Mo3RuCo2Si3 (No. 156) | HSE06 | density of states within about 0.4 eV of the Fermi level: 0.372 states/eV per atom
CaZnSn (No. 62) | r2SCAN+SOC | density of states within about 0.4 eV of the Fermi level: 0.216 states/eV per atom
ScPtAl (No. 62), neutral Sc_Pt, 24-atom supercell | HISS | density of states within about 0.4 eV of the Fermi level: 0.398 states/eV per atom
CaScPt2Al (No. 119), neutral Al_Sc, 25-atom supercell | r2SCAN+rVV10 | density of states within about 0.4 eV of the Fermi level: 0.497 states/eV per atom